DFT results

According to r2SCAN+D3(BJ)-ATM, OsFrF₆ [R-3m] ((10-10) in-plane biaxial strain of -2%) has a total magnetic moment per atom of 0.38 μB/atom. At the r2SCAN level, KRbCs₂S₂ [P-4m2] shows an average electron effective mass of 0.37 mₑ. At the HSE06 level, CdNa₂SiS₂Se₂ [Fmm2] shows an average electron effective mass of 0.24 mₑ. According to PBEsol, AlGa₂InSb₄ [P-42m] ((001) in-plane biaxial strain of +2%) has an average volume per atom of 30.7 Å3/atom. According to rMS-RPBEl, NbCo4Ag [F-43m] has a total magnetic moment per atom of 0.79 μB/atom. According to HSE06, HfPtGa2 [Cmcm] has a polycrystalline transverse sound velocity of 2.333 km s⁻¹ and a θ_D^el of 304.3 K. According to r2SCAN, AgBa₂RbBr₆ [R3] has a calculated band gap of 3.73 eV. According to PBEsol, Ti₅Te [Cmmm] has a lowest optical-branch frequency at the BZ center (negative for an imaginary mode) of 127.7 cm^-1.